We ran HSE06 on trigonal Ag<sub>2</sub>PtPd<sub>3</sub>S<sub>6</sub> (P-3m1) (under an applied pressure of 16 GPa) and found that its calculated minimum direct band gap is 0.788 eV.

We ran HSE06 on monoclinic ordered Ba<sub>2</sub>CuAs<sub>0.5</sub>P<sub>0.5</sub> (P2/m) and found that its calculated minimum direct band gap is 1.193 eV.

We ran r²SCAN+SOC on monoclinic Pb<sub>4</sub>CaSe<sub>3</sub>S<sub>2</sub> (Cm) and found that its calculated minimum direct band gap is 0.856 eV.

We ran r²SCAN+D3(BJ) on tetragonal AlAgGeO<sub>4</sub> (I-4) and found that its calculated minimum direct band gap is 2.552 eV.

We ran PBEsol on orthorhombic ordered In<sub>0.8</sub>Al<sub>0.2</sub>Sb<sub>0.6</sub>As<sub>0.4</sub> (Imm2) (in the unit cell of Ga<sub>4</sub>AlSb<sub>3</sub>As<sub>2</sub>) and found that its calculated minimum direct band gap is 0.598 eV.

When tetragonal ordered Ti<sub>0.5</sub>Hf<sub>0.5</sub>O<sub>2</sub> (I4<sub>1</sub>/a) (in the unit cell of TiGeO<sub>4</sub>) is calculated with r2SCAN, the calculated minimum direct band gap is 4.163 eV.

When orthorhombic ordered Ga<sub>0.75</sub>Al<sub>0.25</sub>As<sub>0.25</sub>Sb<sub>0.75</sub> (Pmm2) (ε<sub>biax</sub> = +2.4% in the (100) plane) is calculated with SCAN0 (remark: doubtful), the calculated minimum direct band gap is 1.152 eV.

We ran LC-ωPBE on HgCd5Se2Te4 (P3m1) and found that its calculated minimum direct band gap is 5.085 eV.

When Sc2GaN3 (Pmmm) (on the lattice of Sc2InN3) is calculated with HSE06, the calculated minimum direct band gap is 1.638 eV.

We ran HSE06+D3(BJ) on rhombohedral Sn<sub>2</sub>HfSe<sub>6</sub> (R-3) and found that its calculated minimum direct band gap is 1.172 eV.

As measured, unstrained CdS (sphalerite, F-43m) has a band gap of 2.42 eV (298 K). When zinc-blende CdS (F-43m) (+1.5% [111] uniaxial strain, lateral dimensions fixed) is calculated with GW (G₀W₀@HSE06), the calculated minimum direct band gap is 2.433 eV.

When trigonal Al<sub>2</sub>InBP<sub>4</sub> (P3m1) is calculated with PBEsol, the calculated minimum direct band gap is 0.178 eV.

When orthorhombic PbSi<sub>4</sub>C<sub>5</sub> (Imm2) is calculated with HSE06, the calculated minimum direct band gap is 1.592 eV and the directionally averaged hole effective mass (harmonic mean) is 0.607 m₀.

We ran HSE06 on trigonal Al<sub>5</sub>InAs<sub>3</sub>P<sub>3</sub> (P3m1) (ε<sub>biax</sub> = -2% in the (0001) plane) and found that its calculated minimum direct band gap is 1.955 eV, its strain-induced change in total energy is 10.10 meV/atom and its mean biaxial stress (tension positive) is -3.690 GPa.

When tetragonal K<sub>2</sub>RbFrOBr<sub>2</sub> (I4mm) (in the unit cell of FrRbK<sub>2</sub>OI<sub>2</sub>) is calculated with r2SCAN, the calculated minimum direct band gap is 1.369 eV.

We ran PBEsol on vacancy-ordered double perovskite PtRb<sub>2</sub>Cl<sub>6</sub> and found that its calculated minimum direct band gap is 1.778 eV.